At the PBEsol ΔSCF on r2SCAN+rVV10 geometries level, a C atom (in C7H6O; bonded to H and 2 C; one of 5 alike) of reacted benzaldehyde (inserted into a surface Si-O bond) on dehydrated a-SiO2 (strained, exposed Si sites, 1.4 free OH nm⁻²) (surface concentration Γ = 0.69 nm⁻²) (remark: not checked against measurements; one small patch, and a learned potential made the glass; the surface is metastable, as it has a lower form; other products may be lower) shows a core-level C 1s binding-energy shift (relative to C bonded to H and 2 C in gaseous benzaldehyde, a mean over 5 such atoms) of -1.00 eV.
At the PBEsol ΔSCF on r2SCAN+rVV10 geometries level, a C atom (in a molecule with no bond to the surface; bonded to 3 H and N; one of 8 alike) of intact adsorbed Ti(NMe2)4 on (0001) surface of β-Si3N4 with NH2 and NH coverages of 6.0 and 6.0 nm⁻² (surface concentration Γ = 0.67 nm⁻²) (remark: not checked against measurements) shows a core-level C 1s binding-energy shift relative to C bonded to 3 H and N in gaseous Ti(NMe2)4, a mean over 8 such atoms of -0.96 eV.
According to r2SCAN ΔSCF on r2SCAN+rVV10 geometries, a C atom (bonded to 2 H, C and Al; C-C 1.54 Å, C-Al 2.00 Å) of intact adsorbed AlEt3 on clean m-ZrO2(-111) (surface concentration Γ = 0.75 nm⁻²) (remark: not checked against measurements) has a binding-energy shift ΔE_B of the C 1s level relative to C with 2 H, C and Al as neighbors in gaseous Et3Al of -0.92 eV, an initial-state effect on the C 1s BE shift, referenced to C with 2 H, C and Al neighbours in gas-phase triethylaluminium of 0.28 eV and a carbon 1s core-level shift, final-state component, relative to C bonded to 2 H, C and Al in gaseous triethylaluminum (TEAl) of -1.20 eV.
According to PBEsol ΔSCF on r2SCAN+rVV10 geometries, a C atom (in C5H13O2Si; bonded to 2 H, C and Si) of reacted Si(nPr)(OMe)3 (split into C5H13O2Si (on W) and CH3O (on W)) on pristine W(110) (surface concentration Γ = 0.67 nm⁻²) (remark: not checked against measurements; other products may be lower) has a core-level C 1s binding-energy shift (relative to C bonded to 2 H, C and Si in gaseous Si(nPr)(OMe)3, after adding the adsorbate-free surface's work function) of -0.63 eV.